Computed values

zircon-type LuPO4 (space group I41/amd) was studied in r²SCAN, where its electron mass (in the ab plane) equals 0.47 m_e and its electron mass (along c) equals 0.51 m_e. ReLa₃O₈ (space group Cmcm) was studied in r²SCAN, where its electron mass (along a) equals 1.4 m_e and its electron mass (along c) equals 3.6 m_e. Within r²SCAN+rVV10, BaCaZnSb2 (space group Cmc21) is found to have an electron mass (along a) of 0.13 m_e, an electron mass (along c) of 0.61 m_e and an electron mass (along b) of 0.89 m_e. Er₂TbSmN₄ (space group P2/m) was studied in r²SCAN, where its electron mass (at 6° from [101]) equals 0.19 m_e and its electron mass (across that direction) equals 0.18 m_e. PaSc₂Tl₂Se₆ (space group C2/m) was studied in r²SCAN+rVV10, where its electron mass (along b) equals 2.4 m_e, its electron mass (at 3° from a) equals 3.0 m_e and its electron mass (at 3° from the normal to the ab plane) equals 5.8 m_e. Within r²SCAN, CuSeO3 (space group Pbca) is found to have an electron mass (along a) of 2.4 m_e, an electron mass (along b) of 5.1 m_e and an electron mass (along c) of 25 m_e. Within r²SCAN+rVV10, K2PmSmS4 (space group P2/m) is found to have an electron mass (at 3° from the normal to the ab plane) of 0.74 m_e and an electron mass (across that direction) of 0.51 m_e. Within r²SCAN+U, Fe4(PO4)3 (space group C2/c) is found to have an electron mass (along c) of 19 m_e.